First-principles data

PBEsol + non-self-consistent spin-orbit coupling on rescaled r2SCAN geometries predicts that a suspended (001)-oriented film, 1.14 nm in thickness, of tantalum phosphide (TaP) (space group I4<sub>1</sub>md) (8 atomic layers thick, inequivalent surfaces, Ta-terminated top covered by an ordered chlorine overlayer at 9 atoms nm⁻², T = 300 K, current ∥ the more conductive in-plane ⟨100⟩ axis) (remark: not checked against measurements) has a width-normalised ballistic conductance for a chemical potential shift of -0.2 eV of 8.47 G₀/nm, a width-normalised ballistic conductance for a chemical potential shift of -0.1 eV of 7.97 G₀/nm, a width-normalised ballistic conductance for a chemical potential shift of +0.1 eV of 5.90 G₀/nm and a width-normalised ballistic conductance for a chemical potential shift of +0.2 eV of 4.41 G₀/nm. RPBE on rescaled r2SCAN geometries gives a suspended (110)-oriented film, 2.96 nm in thickness, of rhodium (Rh) (space group Fm-3m) (22-layer slab at 300 K, current in the [1-10] direction) (remark: not checked against measurements; functionals differ widely on its moments) a G<sub>ball</sub>/W of 65.8 G₀/nm, an area-normalized ballistic conductance of 1.70 ×10¹⁵ S/m², a ratio of ballistic conductance per cross-sectional area to that of the bulk of 0.752 and a σ/σ<sub>bulk</sub> in the constant relaxation time approximation with τ = τ<sub>bulk</sub> of 0.605. PBEsol + non-self-consistent spin-orbit coupling on rescaled r2SCAN geometries gives a free-standing 0.69 nm thick (111) film of AuAl2 (space group Fm-3m) (6 atomic layers, both faces Al-terminated and cut 0.87 Å above the next Au layer, 300 K, current along [1-21]) (remark: not checked against measurements) a width-normalised ballistic conductance for a chemical potential shift of -0.2 eV of 5.47 G₀/nm, a width-normalised ballistic conductance for a chemical potential shift of -0.1 eV of 5.25 G₀/nm, a width-normalised ballistic conductance for a chemical potential shift of +0.1 eV of 7.57 G₀/nm and a width-normalised ballistic conductance for a chemical potential shift of +0.2 eV of 6.49 G₀/nm. PBEsol on rescaled r2SCAN geometries gives a free-standing 1.83 nm thick (110) film of TiAl (space group P4/mmm) (indices of the four-atom cell, 13 atomic layers, both faces Al-terminated, 300 K, current along [001]) (remark: not checked against measurements; functionals differ widely on its moments) a width-normalised ballistic conductance for a chemical potential shift of -0.2 eV of 14.4 G₀/nm, a width-normalised ballistic conductance for a chemical potential shift of -0.1 eV of 14.4 G₀/nm, a width-normalised ballistic conductance for a chemical potential shift of +0.1 eV of 14.6 G₀/nm and a width-normalised ballistic conductance for a chemical potential shift of +0.2 eV of 15.3 G₀/nm. r2SCAN meta-GGA gives a free-standing 0.39 nm thick (0001) film of Al3Ir (space group P63/mmc) (3 atomic layers, both faces Al-terminated and cut 1.32 Å above the next Al/Ir layer, 300 K, current along [11-20]) (remark: not checked against measurements; magnetic here, unlike the bulk, perhaps spuriously; another spin state competes) a G<sub>ball</sub>/W of 3.39 G₀/nm, an area-normalized ballistic conductance of 0.679 ×10¹⁵ S/m², a ratio of ballistic conductance per cross-sectional area to that of the bulk of 2.89, a σ/σ<sub>bulk</sub> in the constant relaxation time approximation with τ = τ<sub>bulk</sub> of 2.35 and a majority-spin ballistic conductance fraction G<sub>maj</sub>/(G<sub>maj</sub> + G<sub>min</sub>) of 69 %. PBEsol on rescaled r2SCAN geometries predicts that a free-standing 1.11 nm thick (110) film of TaC (space group Fm-3m) (7 atomic layers, 300 K, current along [001]) (remark: not checked against measurements) has a width-normalised ballistic conductance for a chemical potential shift of -0.2 eV of 10.5 G₀/nm, a width-normalised ballistic conductance for a chemical potential shift of -0.1 eV of 9.93 G₀/nm, a width-normalised ballistic conductance for a chemical potential shift of +0.1 eV of 10.7 G₀/nm and a width-normalised ballistic conductance for a chemical potential shift of +0.2 eV of 10.9 G₀/nm. r2SCAN meta-GGA gives a suspended (101)-oriented film, 0.78 nm in thickness, of ditantalum silicide (Ta<sub>2</sub>Si) (space group I4/mcm) (12 atomic planes, Ta termination top and bottom, bulk-truncated d<sub>12</sub>(Ta–Si) = 0.34 Å, 300 K, I ∥ [010]) (remark: not checked against measurements) a G<sub>ball</sub>/W of 3.72 G₀/nm, an area-normalized ballistic conductance of 0.369 ×10¹⁵ S/m², a ratio of ballistic conductance per cross-sectional area to that of the bulk of 0.896 and a σ/σ<sub>bulk</sub> in the constant relaxation time approximation with τ = τ<sub>bulk</sub> of 0.527. RPBE on rescaled r2SCAN geometries predicts that a suspended (001)-oriented film, 1.07 nm in thickness, of titanium disilicide (TiSi<sub>2</sub>) (space group Fddd) (axes chosen so that a < b < c, 5-atomic-layer slab, ordered chlorine overlayer on the upper surface, coverage 5.1 atoms nm⁻², 300 K, current in the [1-10] direction) (remark: not checked against measurements) has a width-normalised ballistic conductance for a chemical potential shift of -0.2 eV of 6.18 G₀/nm, a width-normalised ballistic conductance for a chemical potential shift of -0.1 eV of 5.10 G₀/nm, a width-normalised ballistic conductance for a chemical potential shift of +0.1 eV of 5.07 G₀/nm and a width-normalised ballistic conductance for a chemical potential shift of +0.2 eV of 6.05 G₀/nm. PBEsol on rescaled r2SCAN geometries gives a suspended (110)-oriented film, 2.94 nm in thickness, of molybdenum disilicide (MoSi<sub>2</sub>) (space group I4/mmm) (13 layers of atoms, upper face decorated with ordered fluorine adatoms (5.6 nm⁻²), J ∥ [1-1-1], T = 300 K) (remark: not checked against measurements) a G<sub>ball</sub>/W of 7.94 G₀/nm, an area-normalized ballistic conductance of 0.209 ×10¹⁵ S/m², a ratio of ballistic conductance per cross-sectional area to that of the bulk of 1.35, a σ/σ<sub>bulk</sub> in the constant relaxation time approximation with τ = τ<sub>bulk</sub> of 0.879 and a ballistic conductance ratio G/G<sub>clean</sub> (same crystallographic direction) of 0.878. PBEsol on rescaled r2SCAN geometries gives a free-standing 5.1 nm thick (0001) film of Ti (space group P63/mmc) (22 atomic layers, 300 K, current along [11-20]) (remark: not checked against measurements; functionals differ widely on its moments) a width-normalised ballistic conductance for a chemical potential shift of -0.2 eV of 40.2 G₀/nm, a width-normalised ballistic conductance for a chemical potential shift of -0.1 eV of 41.8 G₀/nm, a width-normalised ballistic conductance for a chemical potential shift of +0.1 eV of 54.0 G₀/nm and a width-normalised ballistic conductance for a chemical potential shift of +0.2 eV of 70.3 G₀/nm. PBEsol + non-self-consistent spin-orbit coupling on rescaled r2SCAN geometries gives a free-standing 0.72 nm thick (0001) film of TaN (space group P-6m2) (5 atomic layers, both faces Ta-terminated, with 6.7 H atoms/nm² adsorbed in an ordered layer on the top face, 300 K, current along [11-20]) (remark: not checked against measurements; functionals differ widely on its moments) a width-normalised ballistic conductance for a chemical potential shift of -0.2 eV of 5.70 G₀/nm, a width-normalised ballistic conductance for a chemical potential shift of -0.1 eV of 4.99 G₀/nm, a width-normalised ballistic conductance for a chemical potential shift of +0.1 eV of 3.98 G₀/nm and a width-normalised ballistic conductance for a chemical potential shift of +0.2 eV of 3.50 G₀/nm. r2SCAN meta-GGA gives a suspended (100)-oriented film, 1.1 nm in thickness, of copper dialuminide (CuAl<sub>2</sub>) (space group I4/mcm) (11 atomic planes, both surfaces truncated at the Al plane 1.09 Å above the next Al plane, ordered array of 3.5 O adatoms per nm² on the upper surface, current in the [010] direction at 300 K) (remark: not checked against measurements; partly reconstructed from the ideal cut) a G<sub>ball</sub>/W of 6.60 G₀/nm, an area-normalized ballistic conductance of 0.465 ×10¹⁵ S/m², a ratio of ballistic conductance per cross-sectional area to that of the bulk of 0.501, a σ/σ<sub>bulk</sub> in the constant relaxation time approximation with τ = τ<sub>bulk</sub> of 0.342 and a ballistic conductance ratio G/G<sub>clean</sub> (same crystallographic direction) of 0.567. PBEsol on rescaled r2SCAN geometries gives a suspended (110)-oriented film, 0.21 nm in thickness, of AlOs (space group Pm-3m) (1 monolayer, 300 K, transport along [1-10]) (remark: not checked against measurements; the relaxation wasn't fully converged) a width-normalised ballistic conductance for a chemical potential shift of -0.2 eV of 5.23 G₀/nm, a width-normalised ballistic conductance for a chemical potential shift of -0.1 eV of 5.19 G₀/nm, a width-normalised ballistic conductance for a chemical potential shift of +0.1 eV of 4.80 G₀/nm and a width-normalised ballistic conductance for a chemical potential shift of +0.2 eV of 4.47 G₀/nm. PBEsol on rescaled r2SCAN geometries gives a suspended (001)-oriented film, 2.86 nm in thickness, of Al<sub>3</sub>Ru<sub>2</sub> (space group I4/mmm) (20 atomic planes, Al termination top and bottom, bulk-truncated d<sub>12</sub>(Al–Ru) = 1.26 Å, 300 K, I ∥ [110]) (remark: not checked against measurements) a G<sub>ball</sub>/W of 18.3 G₀/nm, an area-normalized ballistic conductance of 0.498 ×10¹⁵ S/m², a ratio of ballistic conductance per cross-sectional area to that of the bulk of 0.961 and a σ/σ<sub>bulk</sub> in the constant relaxation time approximation with τ = τ<sub>bulk</sub> of 1.01. PBEsol on rescaled r2SCAN geometries predicts that a suspended (10-11)-oriented film, 2.95 nm in thickness, of rhenium (Re) (space group P6<sub>3</sub>/mmc) (28 atomic layers thick, both Re surface layers 0.35 Å above the subsurface layer as cut, current in the [1-210] direction at 300 K) (remark: not checked against measurements) has a G<sub>ball</sub>/W of 35.8 G₀/nm, an area-normalized ballistic conductance of 0.944 ×10¹⁵ S/m², a ratio of ballistic conductance per cross-sectional area to that of the bulk of 0.817 and a σ/σ<sub>bulk</sub> in the constant relaxation time approximation with τ = τ<sub>bulk</sub> of 0.610. PBEsol + non-self-consistent spin-orbit coupling on rescaled r2SCAN geometries predicts that a free-standing 0.8 nm thick (10-10) film of Pt2Al3 (space group P-3m1) (7 atomic layers, both faces Al-terminated, 300 K, current along [0001]) (remark: not checked against measurements) has a G<sub>ball</sub>/W of 2.36 G₀/nm, an area-normalized ballistic conductance of 0.229 ×10¹⁵ S/m², a ratio of ballistic conductance per cross-sectional area to that of the bulk of 0.751 and a σ/σ<sub>bulk</sub> in the constant relaxation time approximation with τ = τ<sub>bulk</sub> of 0.626.